Simulation summary

At the r2SCAN+rVV10 level, BaHfSe3 (space group C2/c) shows a V/N of 28.2 Å3/atom. According to r2SCAN meta-GGA, orthorhombic PdAgAu₆ (space group Amm2) has a V/N of 17.2 Å3/atom. According to r2SCAN meta-GGA, monoclinic Ba₅Ni₂ (space group C2/c) has a V/N of 41.1 Å3/atom. According to r2SCAN meta-GGA, tetragonal Sr₂Au₄GeSi₃ (space group P4̄m2) has a V/N of 20.4 Å3/atom. At the r2SCAN meta-GGA level, monoclinic Ca₂W₂N₅ (space group C2/m) shows a V/N of 14.5 Å3/atom. According to r2SCAN meta-GGA, orthorhombic BaAlSi₂ (space group Pnma) has a V/N of 23.9 Å3/atom. At the r2SCAN meta-GGA level, orthorhombic Sc₂GaSb (space group Cmcm) shows a V/N of 22.8 Å3/atom. According to r2SCAN+rVV10, NiPtS4 (space group P2/m) has a V/N of 18.6 Å3/atom.